First-principles data

Crystal, Space group, Case, Theory, Result
RbCoF4, Cmcm, transition: Néel, r²SCAN+U fit to orders, paramagnetic Curie temperature θp by total-energy mapping of magnetic orders -494 K; spin-wave bandwidth (total-energy mapping method) 62 meV; spin-wave speed c from a spin model fitted to the energies of magnetic orderings 26.4 km/s
C14 Nb2Ni3Si, -, -, r²SCAN, density 8.35 g/cc; ΔE vs. competing phases 6 meV atom⁻¹; cohesive energy 5.75 eV atom⁻¹; Fermi-level density of states 0.59 per eV per atom
Li4Ba3Ti2N6, C2/m, -, "a learned potential, on a structure that the potential relaxed and DFT didn't", "mean atomic volume of the structure optimised with a machine-learned potential and not with DFT 14.66 Å3/atom; energy of formation ΔEf from a machine-learned interatomic potential at the geometry optimized with that potential rather than DFT -1.000 eV atom⁻¹; ΔE_MLIP vs. competing phases (MLIP-relaxed, not DFT-relaxed) 21 meV atom⁻¹"
RbK3O2, P-4m2, -, r²SCAN, mean atomic volume 22.6 Å3/atom
Ti2MnSi2, P4/mbm, -, r²SCAN, density 4.74 g/cc; ΔE vs. competing phases 27 meV atom⁻¹; cohesive energy 5.08 eV atom⁻¹; Fermi-level density of states 0.49 per eV per atom
ErRh2Si2, I4/mmm, -, PBE, mean atomic volume 16.3 Å3/atom
Li2Ba3C6S4, R-3m, -, HSE06, theoretical Eg (direct) 0.26 eV
Ag3NbO4, P2/c, -, HSE06, theoretical Eg 1.80 eV